DFT results

MoCoNi2 in I4/mmm / HSE06 / density of states within about 0.2 eV of the Fermi level: 0.527 states/eV per atom / mean Fermi velocity: 4.327 10⁵ m/s
Ti$_{2}$Mo in No. 139, (001) facet, d$_{slab}$ = 14.1 Å / HSE06 / density of states within about 0.2 eV of the Fermi level: 1.110 states/eV per atom
Nb$_{4}$Mn$_{5}$Al in No. 123, (110) facet, d$_{slab}$ = 4.3 Å / HSE06 / density of states within about 0.2 eV of the Fermi level: 0.519 states/eV per atom / spin polarisation near the Fermi level: -21.03 % / largest spin moment on one atom: 3.465 μB
YCu2Zn in Pnma, (100) surface, 10.2 Å film / MVS / density of states within about 0.2 eV of the Fermi level: 0.416 states/eV per atom
Pd2Te2SeS in P3m1 / r²SCAN+D3(BJ) / density of states within about 0.2 eV of the Fermi level: 0.387 states/eV per atom
Nb2TiVO8 in Cmmm, (010) surface, 10.0 Å film / r²SCAN+D3(BJ)-ATM / density of states within about 0.2 eV of the Fermi level: 0.122 states/eV per atom / spin polarisation near the Fermi level: 98.28 % / largest spin moment on one atom: 1.827 μB
Ta$_{3}$Mo in No. 12 / r2SCAN / density of states within about 0.2 eV of the Fermi level: 0.953 states/eV per atom
Sc$_{2}$PtSn, (110) slab, film thickness ~9 Å, plane indexed on the ordered lattice / PBEsol / density of states within about 0.2 eV of the Fermi level: 0.440 states/eV per atom
TaMo$_{2}$Si$_{6}$ in No. 12 / BEEF-vdW / density of states within about 0.2 eV of the Fermi level: 0.300 states/eV per atom
Ta2Mo2C3 in C2/m / r²SCAN+D3(BJ) / density of states within about 0.2 eV of the Fermi level: 0.375 states/eV per atom
CaBi in No. 123 / PBEsol / density of states within about 0.2 eV of the Fermi level: 0.405 states/eV per atom / mean Fermi velocity: 10.01 10⁵ m/s
Sr$_{2}$Pd$_{4}$P$_{3}$ in No. 119 / HISS / density of states within about 0.2 eV of the Fermi level: 0.280 states/eV per atom